Task: estimate the r²SCAN+rVV10+SOC result for Rh₃AsP (space group I2₁2₁2₁, orthorhombic).
Answer: calculated band gap 0.0 eV

Task: estimate the SOGGA result for LiBa₂NbO₆ (space group Fm3̄m, cubic) (remark: without LO-TO splitting).
Answer: maximum zone-center phonon frequency (no LO-TO splitting) 699 cm⁻¹

Q: What does PET-MAD-S 1.6 (machine-learned potential) give for M'-YTaO₄?
A: The lowest ω_opt(Γ) (< 0 if imaginary) is 119.9 cm⁻¹.

Q: What does GGA-PBEsol give for Cs₂SiH₆ (space group Fm3̄m, cubic)?
A: The compression modulus is 19 GPa.